{"compound": "the reaction Ir(C2H4)2* → Ir(C2H4)* + C2H4* on Ir(100)", "method": "optB88-vdW//rev-vdW-DF2", "remark": "the same calculation in rev-vdW-DF2 missed its lab check; a bond is so stretched that an adsorbate may be little more than its pieces", "energy barrier for the surface reaction from the adsorbed initial state [eV]": 0.18}
{"compound": "reaction Ni(CH2CHCH2)(Cp)* → Ni(CH2CHCH)(Cp)* + H* on Ni/Si-terminated NiSi(111) precovered with 5.2 Cl per nm²", "system": "1.16 nm² cell", "method": "r2SCAN+rVV10//rev-vdW-DF2", "remark": "the same calculation in rev-vdW-DF2 missed its lab check on clean surfaces' barriers; the layer rearranges into a higher form than its reference, and a lower one may exist; the search may have missed a lower arrangement of the layer; the barrier may be too low, as DFT didn't follow the whole path", "energy barrier for the surface reaction from the adsorbed initial state [eV]": 0.61}
{"compound": "the reaction Ru(Me-amd)2(CO)2* → Ru(CH3NC(CH3)NCH2)(Me-amd)(CO)2* + H* on Ru(10-15) precovered with 11.8 H per nm²", "system": "1.69 nm² cell, Me-amd: N,N'-dimethylacetamidinate", "method": "r2SCAN+rVV10//rev-vdW-DF2", "remark": "the same calculation in rev-vdW-DF2 missed its lab check on clean surfaces' barriers; an adsorbed state may be short-lived", "energy barrier for the surface reaction from the adsorbed initial state [eV]": 1.03}
{"compound": "the reaction AlH* → Al* + H* on Al-terminated Ni2Al3(10-11)", "method": "r2SCAN+rVV10//rev-vdW-DF2", "remark": "the same calculation in rev-vdW-DF2 missed its lab check", "energy barrier for the surface reaction from the adsorbed initial state [eV]": 0.62}